First-principles data

formula  case  theory  remark  (2+/+) CTL above the VBM [eV]  (2+/+) CTL below the CBM [eV]
bixbyite In₂O₃  substitutional molybdenum impurity at the indium site, In sublattice position coordinated by 6 O atoms, mean separation 2.19 Å, total spin magnetization 1 μB (charge state +2), 2 μB (charge state +1), metastable state of the +2 defect  DFT (r2SCAN)  this method missed its lab check  1.58  0.09